{"compound": "monoclinic C5H3O4", "space_group": "P2_1/c", "method": "r2SCAN meta-GGA", "calculated band gap [eV]": 3.29}
{"compound": "trigonal LiRhSe2", "space_group": "P-3m1", "method": "HSE06 hybrid DFT", "calculated band gap [eV]": 1.29}
{"compound": "orthorhombic BaSbO2Cl", "space_group": "Cmcm", "method": "HSE06 hybrid DFT", "calculated band gap [eV]": 4.02}
{"compound": "cubic TlBi", "space_group": "Pm-3m", "method": "HSE06 hybrid DFT", "calculated band gap [eV]": 0.00}
{"compound": "cubic perovskite KZnF3", "method": "r²SCAN+rVV10", "calculated band gap [eV]": 4.62}
{"compound": "monoclinic InTeI", "space_group": "P2_1/c", "method": "TASK", "calculated band gap [eV]": 2.46}
{"compound": "wolframite-type ScTaO4", "method": "r²SCANh", "calculated band gap [eV]": 5.60}
{"compound": "tetragonal SrAl2S4", "space_group": "I-42d", "method": "HSE06 hybrid DFT", "calculated band gap [eV]": 3.10}
{"compound": "orthorhombic CoIrCl6", "space_group": "F222", "method": "HSE06 hybrid DFT", "calculated band gap [eV]": 2.54}
{"compound": "alpha-LiErO2", "method": "HSE06 hybrid DFT", "remark": "4f levels left out", "calculated band gap [eV]": 6.01}
{"compound": "Cu2ZnO2", "space_group": "I4/mmm", "method": "HSE06 hybrid DFT", "calculated band gap [eV]": 2.41}
{"compound": "monoclinic TlBiBrCl5", "space_group": "C2/m", "method": "DD-RSH-CAM with spin-orbit coupling", "calculated band gap [eV]": 2.18}
{"compound": "tetragonal SrCdSnS4", "space_group": "I-4", "method": "r²SCAN+rVV10", "calculated band gap [eV]": 2.03, "experiment": "SrCdSnS4 (orthorhombic): band gap 2.05 eV"}
{"compound": "orthorhombic Cs2Zn3S4", "space_group": "Ibam", "method": "HSE06 hybrid DFT", "calculated band gap [eV]": 3.99}
{"compound": "SnSi2O6", "space_group": "C2/c", "method": "HSE06 hybrid DFT", "calculated band gap [eV]": 5.32}
{"compound": "NiPtGe", "space_group": "Pnma", "method": "r2SCAN meta-GGA", "calculated band gap [eV]": 0.00}